Crystal; Space group; System; Method; Remark; Result
Pb₃CdS₂Se₂; R3m, No. 160; (112̄0) plane strained biaxially by -2.25%; DFT-r2SCAN; -; "orientationally averaged effective hole mass (harmonic average) 0.303 mₑ; strain energy Es 7.605 meV per atom; average in-plane stress (tensile positive) -2.061 GPa"
InGa₃Al₂N₆; R3, No. 146; (112̄0) plane strained biaxially by -1%; DFT-r2SCAN; -; "orientationally averaged effective hole mass (harmonic average) 0.600 mₑ; strain energy Es 2.928 meV per atom; average in-plane stress (tensile positive) -3.841 GPa"
CdBe₄S₃Te₂; Imm2, No. 44; -; HLE16; -; orientationally averaged effective hole mass (harmonic average) 0.556 mₑ
C3H6N6O5; P21/c; -; PBEsol+D3(BJ); doubtful; orientationally averaged effective hole mass (harmonic average) 7.846 mₑ
ZnSiSbAs; I212121; -; TASK; -; orientationally averaged effective hole mass (harmonic average) 0.166 mₑ
Ba₂CdO₃; Pnma, No. 62; -; DFT (LDA); -; orientationally averaged effective hole mass (harmonic average) 1.939 mₑ
KAlSiO4; I-4; -; DFT-PBEsol; -; "orientationally averaged effective hole mass (harmonic average) 2.482 mₑ; median optical transition energy 12.33 eV"
GaVO4; C2/m; -; OFR2; -; orientationally averaged effective hole mass (harmonic average) 2.156 mₑ
ZrTi3O8; Pm; +2.4% uniaxial strain along [010], other dimensions held; SG4; -; "orientationally averaged effective hole mass (harmonic average) 1.587 mₑ; strain energy Es 5.912 meV per atom; uniaxial stress (tension positive) 6.877 GPa"
Ag2CO3; P21/m; -; DFT-PBEsol; doubtful: it relaxed to a cell whose proportions differ from the given one's by over 8%; orientationally averaged effective hole mass (harmonic average) 1.064 mₑ
Ba₃As₂S₈; P3̄m1, No. 164; (0001) plane strained biaxially by -1.5%; mBJ; -; "orientationally averaged effective hole mass (harmonic average) 0.844 mₑ; median optical transition energy 6.914 eV"
CsRb₃P₂Br₁₀; Pmm2, No. 25; external pressure of 1 GPa; r2SCAN+D3(BJ); -; orientationally averaged effective hole mass (harmonic average) 1.498 mₑ
CH₆F₆N₃Sb; R3̄m, No. 166; -; rVV10; doubtful; orientationally averaged effective hole mass (harmonic average) 5.700 mₑ
Cu₂TiS₃; Cc, No. 9; -; DFT-PBEsol; -; orientationally averaged effective hole mass (harmonic average) 0.723 mₑ
ordered Hg₀.₂Zn₀.₈Te; R3m, No. 160; +2% axial strain along [0001] at fixed cross-section; DFT-PBEsol; doubtful: the gap is so narrow that the bands may be inverted; orientationally averaged effective hole mass (harmonic average) 0.125 mₑ
Bi₂Si₂O₇; Fd3̄m, No. 227; -; mBJ; -; orientationally averaged effective hole mass (harmonic average) 4.243 mₑ